Q: What does r²SCAN give for hexagonal CrAgGeO4 (space group No. 180)?
A: The largest local spin magnetic moment μ_spin is 2.870 Bohr magnetons.

Task: estimate the PBE result for alpha-Li2O ((111) plane strained biaxially by +2%, remaining dimensions unchanged).
Answer: lowest optical-branch frequency at the BZ center (negative for an imaginary mode) 372.1 1/cm

Task: estimate the PET-OMat-S (machine-learned potential) result for orthorhombic NbHfO4 (space group No. 18) (remark: without LO-TO splitting).
Answer: top zone-centre optical mode 698 1/cm

Q: What does LDA give for trigonal LiBS2 (space group No. 156)?
A: The lattice parameter along the a axis is 3.287 Å, the length of lattice vector c is 6.127 Å, the D_calc is 2.371 g/cm³ and the average nearest-neighbor distance is 1.946 Å.

Q: What does MS2 give for ZrTiPt2Si4 (space group Pm) (-1.5% biaxial strain in the (010) plane)?
A: The electronic DOS in a window of about ±0.2 eV centered on the Fermi energy is 0.352 states/eV per atom.

Q: What does MACE-MPA-0 (machine-learned potential) give for YAlN2 (space group P3m1)?
A: The Voigt–Reuss–Hill shear modulus is 24.93 GPa, the modulus of elasticity (Hill average) is 70.26 GPa, the c11 is 183.6 GPa, the c12 is 91.13 GPa, the c13 is 105.2 GPa and the c33 is 196.5 GPa.

Task: estimate the MACE-MPA-0 (machine-learned potential) result for Ba8Sb2AsP (space group Amm2).
Answer: volume 41 A^3/atom

Task: estimate the LDA result for monoclinic Au4O3S3 (space group No. 5) (+3% (001) biaxial strain).
Answer: longest Au bond length in the first coordination shell 2.362 Å and out-of-plane strain ε⊥ for the (001) orientation -2.443 %

Task: estimate the r2SCAN+D4 result for hexagonal InCuSe2 (space group No. 194).
Answer: ΔHf -0.4 eV/atom
Experiment gives InCuSe2 (I-42d) a formation enthalpy of -200 kJ/mol, or -0.52 eV/atom.

Q: What does PBE+D3(BJ) give for SbTaAs2Cl2 (space group P3m1) (at 8 GPa)?
A: The calculated VBM–CBM gap is 0.0 eV.

Q: What does SevenNet-0 (machine-learned potential) give for Mg2Cd3S4Se (space group R3m)?
A: The K0 is 50 GPa.

Q: What does PW91 give for AlBiO4 (space group P3221)?
A: The calculated lowest direct bandgap is 1.336 eV.